DFT results

rVV10 run on niobium trisulfide-I, point defect Cr_{Nb} (site 1 of 2), 1 out of 8 finished: ΔE_sub = 1.75 eV
HISS run on NaAlSe2 (I4/mcm), (100) surface, 15.1 Å film finished: E_vac − E_VBM = 7.09 eV